DFT results

Calculations on VS (vanadium monosulfide) in P-6m2 with GGA-PBEsol (remark: without LO-TO splitting) yield an ω_max(Γ) of 423 cm-1.

Calculations on B1 titanium carbide (under uniaxial strain of +1.5% in the [110] direction) with MEAM (force field) (remark: without LO-TO splitting) yield an ω_max(Γ) of 707 cm-1.